First-principles data

At the HSE06 level, Al1 Cr3 (space group Pm-3n, No. 223) shows a computed band gap of 0.0 eV.